NaAg3HfS4 (space group P-43m, no. 215), neutral Ag-on-S antisite defect (Ag_{S}), 36-atom supercell, referenced to the pure elements by SCAN+rVV10 (remark: doubtful: it includes the strain energy of another functional's geometry) → formation energy 4.5 eV
La2AgCu3Al4 (space group P-4m2, no. 115), neutral Cu-on-Al antisite defect (Cu_{Al}) (site 3 of 3), 30-atom supercell, referenced to the pure elements by r2SCAN meta-GGA → formation energy 1.0 eV
TiPdAl (space group P6_3/mmc, no. 194), neutral Ti-on-Pd antisite defect (Ti_{Pd}), 36-atom supercell, referenced to the pure elements by HSE06 hybrid DFT (remark: doubtful: it includes the strain energy of another functional's geometry) → formation energy 1.4 eV
Y5Ge3 (space group Fmmm, no. 69), neutral C at an interstitial site (C_{i}), 32-atom host supercell, Y-rich regime by HSE06 hybrid DFT (remark: doubtful: it includes the strain energy of another functional's geometry) → formation energy 0.5 eV